DFT results

the reaction N2H4* → 2 NH2* on Ru(10-15) precovered with 1.2 chd per nm² (1.69 nm² cell, chd: 1,3-cyclohexadiene) was studied in RPBE//rev-vdW-DF2 (remark: any barrier to entering the layer is left out), where its transition-state energy referenced to the vapour-phase reactant equals -0.60 eV.
Within RPBE//rev-vdW-DF2, the reaction CH3OH* → CH2OH* + H* on Ir(211) precovered with 1.6 acac per nm² (1.82 nm² cell, acac: acetylacetonate) (remark: the layer has a lower arrangement that the search missed; the layer rearranges into a higher form than its reference, and a lower one may exist; the search may have missed a lower arrangement of the layer; any barrier to entering the layer is left out) is found to have a transition-state energy referenced to the vapour-phase reactant of 0.14 eV.
Within r2SCAN+rVV10//rev-vdW-DF2, the reaction N2H4* → 2 NH2* on Mo(110) precovered with 2.9 (CH3)3CN per nm² (1.75 nm² cell) (remark: the same calculation in rev-vdW-DF2 missed its lab check on clean surfaces' barriers; any barrier to entering the layer is left out) is found to have a transition-state energy referenced to the vapour-phase reactant of -0.85 eV.